First-principles data

PBEsol ΔSCF on HSE06 geometries predicts that a Si atom (bonded to 4 C at 1.91 to 2.01 Å; 2.8 Å from the defect's centre; 1.1 Å into the 4H-SiC from the interface at the C face (000-1) of 4H-SiC) at an O vacancy (charge 0; 0.7 Å into the amorphous SiO2 from the interface at the C face (000-1) of 4H-SiC) in a stack of 4H-SiC with SiO2 films on its polar faces (remark: atoms' shifts narrowly missed their lab check; one small model of the interface; the frozen core made Si's shifts 12% too large in test molecules) has a shift in the silicon 2p core-electron binding energy from its mean inside the pristine 4H-SiC of 0.67 eV, a Si 2p initial-state shift with respect to the average binding energy in the interior of the 4H-SiC without the defect of 0.64 eV and a core-hole relaxation contribution to the Si 2p chemical shift vs. the defect-free 4H-SiC interior average of 0.03 eV.